compound, symmetry, case, method, average DOS within approximately ±0.4 eV of the Fermi level [states/eV per atom]
Co4IrAl5, C2/m, -, MS1, 0.443
Zr3Pt5, P4/mmm, "Ta substituting for Zr (14-fold site), 1 in 12", HISS, 0.329
LaCoIn5, P4/mmm, "Sr-on-La substitution (Sr_La), site fraction 1/4", r²SCAN+rVV10, 0.415
HfPdIn2, P4/mmm, "neutral In-on-Pd antisite, 32-atom cell", r2SCAN, 0.361